Formula & Symmetry & Case & Theory & Remark & Isotropic part of the ²⁹Si hyperfine tensor [MHz] & Axial spin-dipolar term b of the ²⁹Si A-tensor (A∥ = a$_{iso}$ + 2b) [MHz] \\
\hline
3C-SiC & F-43m & P on Si's site next to a vacancy of Si, 3C polytype, charge 0, spin 3/2, about Cs symmetry, nucleus: Si with 4 C at 1.84 to 1.90 Å, 1.84 Å from the atom with the most spin, mean of 2 alike & r²SCAN on HSE06 geometries & the isotropic part lacks core polarization & 9.94 & 0.16 \\
diamond cubic silicon & - & Cl$_{i}$ defect, charge 0, spin 1/2, about C2 symmetry, nucleus: Si with 4 Si at 2.34 to 2.36 Å, 5.43 Å from the atom with the most spin, mean of 2 alike & PBEsol on HSE06 geometries & the cell is far too small for this state; sensitive to the k-mesh; the isotropic part lacks core polarization & -17.5 & -0.74 \\